Computed values

Crystal  Space group  Case  Theory  WF [eV]
TiTaC<sub>2</sub>  R-3m, No. 166  (10-10)-oriented surface, film 3.6 angstroms in thickness  PBE  3.6
BaGa<sub>4</sub>Sn  P3m1, No. 156  (11-20)-oriented surface, film 9.5 angstroms in thickness  LDA  3.3
Hf3Ge2  P4/mbm  (100) surface, 14.2 Å film  rev-vdW-DF2  4.1
iron tetraboride (FeB<sub>4</sub>)  Pnnm, No. 58  (010)-oriented surface, film 7.9 angstroms in thickness  PBEsol  5.8